Computed values

According to TASK, V_Si near the HfSiO4/Si(001) interface (at a depth of 1.8 Å in the Si from interface 1, between its upper (001) surface and HfSiO4, site bound to 4 Si) (remark: one site in one model; one charge is only metastable; a nearby site is lower; a lower state of another sort isn't counted; the defect moves or rebonds away from this site; the same calculation in HSE06 missed its lab check) has a +2/+1 trap level above the silicon valence band edge of -0.21 eV.

At the HISS level, an N vacancy with added H near the interface of Si3N4 on Si(001) (3.7 Å into the amorphous Si3N4 from interface 1) (remark: one site in one model; one charge is only metastable; the same calculation in HSE06 missed its lab check) shows a 0/-1 trap level above the silicon valence band edge of 2.84 eV.

At the HISS level, N_i close to the Si(001)–Si4O5N2 boundary (1.5 Å into the Si from interface 2, bonded to 3 Si at charge +1, bonded to 2 Si at charge -1) (remark: one site in one model; includes a wider rearrangement of the stack; its rebonding leaves an atom further out short of a bond; the defect moves or rebonds away from this site; the same calculation in HSE06 missed its lab check) shows a +1/0 trap level above the silicon valence band edge of 0.80 eV.

At the DFT-r2SCAN level, a Si dangling bond (backed by two O and one Si) with added O near the interface of SiO2 on Si(001) (model 2) (distance from interface 1 into the amorphous SiO2: 0.9 Å) (remark: one site in one model; a lower structure may be missing; the passivant also bonds to other atoms; the same calculation in HSE06 missed its lab check) shows a +1/0 trap level above the silicon valence band edge of 0.23 eV and a 0/-1 trap level above the silicon valence band edge of 0.71 eV.

According to TASK, an O-vacancy–2H complex near the interface of a HfO2 overlayer on Si(001) (interface 1 (upper Si(001) against HfO2) + 1.1 Å into a-HfO2) (remark: one site in one model; the same calculation in HSE06 missed its lab check) has a +2/0 trap level above the silicon valence band edge of 0.69 eV.